Calculated properties

Task: estimate the r2SCAN result for Os diffusing by the vacancy mechanism in MoP in P-6m2 (on P's site, paired with a vacancy of P) (remark: not checked against measurements; an upper bound; activation energies built on it missed their lab check).
Answer: in-plane migration barrier, (001) plane 2.21 eV, upper bound on the 3D migration barrier 3.29 eV and highest saddle-point energy for solute jumps, relative to the most stable solute–vacancy pair 1.83 eV